Calculated properties

CrF₂ (Pbcn, no. 60)
functional: Boltzmann equation in the hybrid HSE06
remark: without scattering by spins
ratio of the largest to the smallest principal lattice thermal conductivity at 300 K calculated with the HSE06 hybrid functional: 5.6
smallest eigenvalue of the HSE06 κl tensor at 300 K: 1.55 W/(m·K)
mean phonon thermal conductivity at 300 K from Boltzmann transport with the HSE06 hybrid functional: 5.17 W/(m·K)